Computed values

HSE06 on r2SCAN geometries run on amorphous InGaZnO4 of low density (4.75 g/cm³), Zn atom (bonded to 4 O at 1.89 to 2.08 Å), defect-free, quenched sample 7 (remark: such values missed their lab check; a learned potential made the glass) finished: electric quadrupole interaction constant C_Q(⁶⁷Zn) = 24.7 MHz